Computed values

Within HSE06 (partly with r2SCAN force constants) + T-matrix and Boltzmann transport, the arsenic monovacancy (V_As) in InAs (charge +1, no free-carrier scattering) (remark: the same calculation in r2SCAN missed its lab check on dopants that give free carriers; the defect's scattering is probably a little low; a lower structure may have been missed; this charge state may not be the stable one) is found to have a phonon thermal conductivity at 300 K and a defect density of 1 × 10¹⁷ cm⁻³ of 27.0 W/mK, a lattice thermal conductivity (LTC) with 1 × 10^18 defects/cm^3 at T = 300 K of 25.3 W/mK, a lattice thermal conductivity at 300 K for a defect concentration of 1 × 10¹⁹ cm⁻³ of 18.4 W/mK, a phonon thermal conductivity at 300 K and a defect density of 1 × 10²⁰ cm⁻³ of 9.05 W/mK and a lattice part of the thermal conductivity at 300 K with 1 × 10²¹ defects per cm³ of 3.63 W/mK.
Within PBEsol, Lu3Pd2Ga9 (space group Immm) (r2SCAN structure, axes a < b < c) is found to have a ρ₀λ product along a (constant mean free path approximation) of 29.9 ×10⁻¹⁶ Ω m², a ρ₀λ product along b (constant mean free path approximation) of 33.4 ×10⁻¹⁶ Ω m², a (ρ₀λ)_c, constant mean free path of 41.0 ×10⁻¹⁶ Ω m² and a constant-mean-free-path ρλ (harmonic mean over the three principal axes) of 34.2 ×10⁻¹⁶ Ω m².
HCl/MoSi2(110) (tetragonal phase, Mo/Si-terminated) was studied in detailed balance with unit sticking on r2SCAN+rVV10//rev-vdW-DF2 (remark: the same calculation in rev-vdW-DF2 missed its lab check on binding energies; some starts fell apart, so it may be short-lived), where its lg(k_des/s⁻¹) at T = 200 °C equals 9.1, its lg(k_des/s⁻¹) at T = 300 °C equals 10.0 and its lg(k_des/s⁻¹) at T = 400 °C equals 10.6.
Within HSE06, a Cl interstitial (Cl_i) in ordered In0.125Al0.875N (space group Cm) (an ordered alloy, with the pure elements as reservoirs) (remark: a lower state may be missing; not converged with the cell's size; not checked against measurements) is found to have a midgap formation energy of 5.20 eV, a lowest-formation-energy charge state at midgap of 1 e, a defect formation energy at the valence band maximum (q = +1) of 2.93 eV, a defect formation energy at the valence band maximum (q = 0) of 5.98 eV and a defect formation energy at the valence band maximum (q = -1) of 9.12 eV.
Within transition-state theory on HSE06-D3(BJ)//r2SCAN+rVV10, the reaction [C5H7O2]* + MoCl5 → Cl* + [C5H7O2]MoCl4 at a full inhibitor layer of acetylacetone (enol) (bound by Hacac + NH2* → C5H7O2* + NH3; 3.4 per nm²), less one molecule per cell, on amorphous Si3N4 with 4.3×10¹⁴ cm⁻² NH2 and 4.3×10¹⁴ cm⁻² NH (1.16 nm² cell, gas at 10 Pa) (remark: not checked against measurements; its edge-sharing tetrahedra may be unusually reactive; one patch of a glass that a learned potential made; the slab has a lower form; with estimated vibrations) is found to have a decadic logarithm of the rate coefficient in s⁻¹ for reaction out of the adsorbed state at 400 °C of -12.9.
Within HSE06+D3(BJ)//r2SCAN+rVV10, a 2-atom Co cluster on monolayer 1T-PtSe2 (unreacted with the surface) (remark: the same calculation in r2SCAN+rVV10 missed its lab check; rests on an intact structure that is metastable against reacting with the surface) is found to have an energy of the heaped or upright form less the flat-lying form of 0.60 eV.
Within scalar-relativistic r2SCAN, an isolated neutral He–Sc atom pair (lowest electronic state found, head-on collision, by centre-of-mass energy) (remark: not checked against measurements) is found to have a minimum interatomic separation R_min in a collision at 1000 eV of 0.2063 Å and a minimum interatomic separation R_min in a collision at 3000 eV of 0.1055 Å.
Within r2SCAN+rVV10, Hf0.5Zr0.5O2 with the monoclinic P21/c structure, Ga acceptors on 6.25% of the cation sublattice, O-site vacancies (1.56%) providing charge compensation (clamped to the polar phase's (111) plane at -2% biaxial strain, in its own lowest orientation, one quasi-random Hf15Zr15Ga2O63 cell) (remark: the monoclinic phase is strongly distorted) is found to have an effective coordination number around O of 3.2 and a mean bond length of oxygen atoms of 2.105 Å.
Within r²SCAN, amorphous La2Si2O7 with one added Cu atom (charge -1, mean over cells' lowest sites) (remark: a learned potential made the glass) is found to have a QB(Cu) of -0.14 e and a total spin moment of the cell of 0 Bohr magnetons.
Lu4PdGa12 (space group Im-3m) (r2SCAN structure) was studied in LAK + Boltzmann transport with a constant mean free path (remark: the same calculation in r2SCAN missed its lab check), where its ordinary low-field Hall coefficient RH at 295 K (negative for electrons) equals -2.54 ×10⁻¹⁰ m³/C.
Within ωB97M-V//ωB97X-D3(BJ), the gas-phase dissociative electron attachment e⁻ + SiH2Cl → SiH2 + Cl⁻ (remark: not checked against measurements) is found to have a thermodynamic threshold (T = 0 K) of 0.02 eV.
Within LAK on r2SCAN geometries, a Ga atom (bonded to 4 O at 1.77 to 1.93 Å) in low-density amorphous InGaZnO4 (5.53 g/cm³) (defect-free, quenched sample 4) (remark: such values missed their lab check; a learned potential made the glass) is found to have a C_Q(⁷¹Ga) of -26.0 MHz.
Within ωB97M-V/SMD//B3LYP-D4, the first transition state in the aqueous oxidation of the Si-Si bond of SiF-Si at a corner of a ten-atom cage cut from silicon and capped with H, as on a (111) face (a cluster model of silicon) by peracetic acid (3 further explicit waters, etchant at 1 mol/L, multistep oxidation; at this point: Si-O forms and H transfer) is found to have a Wiberg bond order between the central Si and the leaving Si of 0.87, a q_IAO(central Si) of 0.66 e, an IAO partial charge of the leaving silicon atom of 0.12 e and a Wiberg bond index of the forming Si–O bond of 0.21.
a free-standing (101) film of 5 cation layers cut from tetragonal (P42/nmc) ZrO2 (indexed on a 3.6 × 3.6 × 5.2 Å cell, with 1 NH3 taken up on each face per 45 Å² cell) was studied in r2SCAN+rVV10 (remark: not checked against measurements), where its average bond length d_avg between surface NH3 and its 1 coordinating cation equals 2.35 Å, its mean QTAIM charge of surface NH3 with 1 nearest-neighbour cation equals 0.07 e, its average bond length d_avg of surface O coordinated to 2 metal atoms equals 2.08 Å, its average net atomic charge (Bader) of surface oxygen with 2 cation neighbors equals -1.32 e, its average bond length d_avg of surface O coordinated to 3 metal atoms equals 2.19 Å and its average net atomic charge (Bader) of surface oxygen with 3 cation neighbors equals -1.34 e.
Within ωB97M-V//r2SCAN+rVV10, benzotriazole adsorbed on Si(100)-(2×1), with one H on each dimer atom (coverage 0.85 per nm², intact) (remark: not checked against measurements) is found to have an adsorption energy, negative when adsorption is favourable of -0.49 eV.
Within HSE06-D3(BJ)//r2SCAN+rVV10, the reaction SiH3CH3(g) → SiH2CH3* + H* (dissociative adsorption; SiH2CH3 goes to the Ga atom and H to the Ge atom) at the two atoms of one dimer (bare Ge and bare Ga) on clean Ge(001)-2×1 (2.56 nm² cell) (remark: r2SCAN+rVV10 missed its lab check on barriers; one fragment hasn't reached its own site; other bonds change too) is found to have a reverse barrier height Eb,rev of 0.31 eV.
one Pt atom on free-standing monolayer 1H-WSe2 with one Se vacancy in the upper face (at the transition state for passing through) was studied in r2SCAN+rVV10, where its vertical displacement from the sheet midplane, upward positive equals 0.29 Å, its QB(Pt) equals -0.51 e, its m_Hirshfeld(Pt) equals 0.00 Bohr magnetons, its total spin moment of the cell equals 0 Bohr magnetons, its shortest Pt–W interatomic distance equals 2.35 Å and its shortest Pt–Se interatomic distance equals 2.42 Å.
One impact of a neutral 15 eV He atom on clean W(100) (incident along the normal, on a line that passes 0.70 Å from W at the top and 1.57 Å from W 1.5 Å below the top, slab at 0 K) was studied in r2SCAN molecular dynamics (remark: one trajectory, not a mean), where its maximum depth reached by the incident He (zero at the highest slab atom, positive into the slab) equals -0.77 Å, its distance of closest approach between the projectile and any W atom equals 1.18 Å and its max. recoil KE of any W slab atom equals 0.57 eV.
The band of the bend of OH bonded to Si (the highest in wavenumber of 3 such; one mode per cell) at the reacting site after the step O-H* + SiMe3Cl → O-SiMe3* + HCl on amorphous SiO2 surface model (OH coverage = 4.1 nm⁻²) (1.5 nm² cell) was studied in PBEsol (remark: such values missed their lab check in r2SCAN+rVV10; one small patch, and a learned potential made the glass; the product may have lower forms), where its harmonic vibrational frequency equals 1189 cm^-1.
the reaction Ti(CH3CH(CH3)O)2* → Ti(CH3CH(CH3)O)* + CH3CH(CH3)O* on Si-terminated C49-TiSi2(021) (axes a < c < b) was studied in optB88-vdW//rev-vdW-DF2 (remark: this method puts whole depositions too far uphill; the surface itself rearranges), where its ΔE_rxn (species adsorbed separately) equals -0.13 eV.
The C_Ni–C_Ni pair (both C atoms off-center) in NiAl (space group Pm-3m) (CsCl type structure, 108-site supercell, 2.97 Å apart, on lattice sites 4.05 Å apart, sharing 2 host neighbours, each C beside 1 Ni and 4 Al) was studied in r²SCAN (remark: not checked against measurements; the lone C has another site of nearly the same energy; may include binding to the vacancy beside C), where its E_bind (> 0 attractive, < 0 repulsive) equals 0.219 eV.
The reaction O-H* + Ru(tmm)(CO)3 → O-Ru(CO)3(tmm·H)* (Ru(tmm)(CO)3 = tricarbonyl(trimethylenemethane)ruthenium) at a full inhibitor layer of trimethoxy(propyl)silane (bound by Si(nPr)(OMe)3 + H* → SiC5H13O2* + CH4O; 1.8 per nm²), less one molecule per cell, on TiN(111) with θ(O) = 1 at the next N sites and θ(H) = 1/3 on top of the O (1.62 nm² cell, gas at 10 Pa) was studied in transition-state theory on optB88-vdW//r2SCAN+rVV10 (remark: not checked against measurements; from a constrained structure, not a true saddle; with estimated vibrations), where its Arrhenius activation energy Ea with the adsorbed state as initial state, T = 250 °C equals 0.29 eV, its decadic logarithm of the rate coefficient in s⁻¹ for reaction out of the adsorbed state at 250 °C equals 10.5, its log10 of the rate constant of the reverse reaction in s⁻¹ at 250 °C equals 11.3 and its log10(r_fwd / s⁻¹) per site at 250 °C, reverse reaction neglected equals 4.2.
Within r2SCAN+rVV10, AlN (wurtzite), Ca content 8.33% and Si content 8.33% of cation sites ((0001) film at 0% biaxial strain, one quasi-random Al40Ca4Si4N48 cell, single domain) (remark: not checked against measurements) is found to have a C11 of 355 GPa, a C12 of 132 GPa, a C13 of 111 GPa, a C33 of 333 GPa and a C44 of 104 GPa.
dissociative ionization of gaseous H2S into SH + H⁺ + 2 e⁻ by electron impact was studied in PBE0-D3(BJ)//ωB97X-D3(BJ) (remark: not checked against measurements), where its thermodynamic threshold (T = 0 K) equals 17.39 eV.